First-principles data

1. β-silicon nitride, pair made of a hafnium substitutional on silicon and silicon on the nitrogen site, charge -2, spin 1/2, on the N site with 3 Si at a mean 1.74 Å, about C1 symmetry, nucleus: N with 3 Si at 1.74 to 1.75 Å, 2.79 Å from the atom with the most spin: PBEsol on HSE06 geometries a_iso(¹⁴N) 9.65 MHz, dipolar hyperfine coupling T of ¹⁴N (A∥ = A_iso + 2T) 1.88 MHz, CQ(¹⁴N) -2.15 MHz, Voronoi spin population of the atom 0.045 electrons
2. wurtzite AlN (space group P63mc), Y on Al's site next to interstitial N, charge 0, spin 1/2, about Cs symmetry, nucleus: N with 4 Al at 1.88 to 1.91 Å, 2.79 Å from the atom with the most spin, mean of 2 alike: PBEsol on HSE06 geometries a_iso(¹⁴N) 5.11 MHz, dipolar hyperfine coupling T of ¹⁴N (A∥ = A_iso + 2T) 1.77 MHz, CQ(¹⁴N) 0.37 MHz, Voronoi spin population of the atom 0.033 electrons
3. wurtzite GaN (space group P63mc), Be on Ga's site next to Fe on Ga's site, charge 0, spin 3, about C1 symmetry, nucleus: N with 3 Ga at 1.94 Å, 3.83 Å from the atom with the most spin: HSE06 hybrid DFT (remark: a state with opposed spins is lower; not HSE06's ground state) a_iso(¹⁴N) 5.05 MHz, dipolar hyperfine coupling T of ¹⁴N (A∥ = A_iso + 2T) 6.14 MHz, CQ(¹⁴N) 4.55 MHz, quadrupolar asymmetry parameter ηQ 0.01, Voronoi spin population of the atom 0.803 electrons, Ns↑ − Ns↓ in the atom's PAW sphere 0.021 electrons
4. h-boron nitride, aluminum substitutional on boron, at the measured lattice, charge -1, spin 1/2, about Cs symmetry, nucleus: N with 3 B at 1.43 to 1.49 Å, 1.49 Å from the atom with the most spin, mean of 2 alike: HSE06 hybrid DFT (remark: this charge is never the stable one) a_iso(¹⁴N) 9.99 MHz, dipolar hyperfine coupling T of ¹⁴N (A∥ = A_iso + 2T) 2.12 MHz, CQ(¹⁴N) -0.55 MHz, quadrupolar asymmetry parameter ηQ 0.72, Voronoi spin population of the atom 0.044 electrons, Ns↑ − Ns↓ in the atom's PAW sphere 0.003 electrons